Simulation summary

Within HSE06, a gallium substitutional on phosphorus (Ga_P) in InP (charge +3, spin 1/2, about Cs symmetry, nucleus: P with 4 In at 2.51 to 2.58 Å, 4.52 Å from the atom with the most spin, mean of 2 alike) (remark: this charge is never the stable one; the isotropic part lacks core polarization) is found to have a principal ³¹P hyperfine value (smallest in size) of 17.4 MHz, a principal ³¹P hyperfine value (middle in size) of 18.8 MHz and a principal ³¹P hyperfine value (largest in size) of 65.3 MHz.
Mn on Ga's site next to P on N's site in wurtzite GaN (space group P63mc) (charge 0, spin 2, about C3v symmetry, nucleus: P with 1 Mn at 2.24 Å and 3 Ga at 2.24 Å, part of the defect, 2.24 Å from the atom with the most spin) was studied in HSE06 (remark: the isotropic part lacks core polarization), where its principal ³¹P hyperfine value (smallest in size) equals -47.2 MHz, its principal ³¹P hyperfine value (middle in size) equals -47.2 MHz and its principal ³¹P hyperfine value (largest in size) equals -103 MHz.